* BeZnS₂ [No. 156], ε = +2% along [0001], all other strain components zero: rSCAN mean electron mass 0.51 electron masses
* GaInN₂ [No. 166], in the unit cell of ScInN₂: r2SCAN mean electron mass 0.07 electron masses